Simulation summary

YScCu3 (Cmcm) / r2SCAN meta-GGA / volume 18 Å³/atom